First-principles data

orthorhombic ordered MnNi5Al1.5Ga0.5 (#38) / MACE-MPA-0 (machine-learned potential) / enthalpy of formation -0.33 eV atom⁻¹
tetragonal Hf2CrN3 (#139) / HSE06 (remark: doubtful: it includes the strain energy of another functional's geometry) / enthalpy of formation -1.41 eV atom⁻¹
tetragonal RuIrCu (#129) / SG4 (remark: doubtful: it includes the strain energy of another functional's geometry) / enthalpy of formation 0.05 eV atom⁻¹
Sr3CoC3PN2 (Pm) / HSE06 / enthalpy of formation -0.42 eV atom⁻¹
rhombohedral Sc4Pd2Ag (#166) / r2SCAN / enthalpy of formation -0.56 eV atom⁻¹
SrCu3Si2 (P63/mmc) / vdW-DF-cx (remark: doubtful: it includes the strain energy of another functional's geometry) / enthalpy of formation -0.26 eV atom⁻¹
tetragonal MgLaInSiO6 (#82) / LAK / enthalpy of formation -2.86 eV atom⁻¹
tetragonal La4YSn3 (#140) / HSE06 (remark: doubtful: it includes the strain energy of another functional's geometry) / enthalpy of formation -0.86 eV atom⁻¹
orthorhombic Sc10Bi5Sb3Te2 (#38) / r2SCAN / enthalpy of formation -1.04 eV atom⁻¹
V4MoPt5 (P4/mmm) / MACE-MPA-0 (machine-learned potential) / enthalpy of formation -0.50 eV atom⁻¹
monoclinic LaAg4In8 (#12) / r2SCAN / enthalpy of formation -0.20 eV atom⁻¹
orthorhombic ordered Mg6AgAl0.5Ga0.5 (#65) / r2SCAN (remark: doubtful: it includes the strain energy of another functional's geometry) / enthalpy of formation -0.04 eV atom⁻¹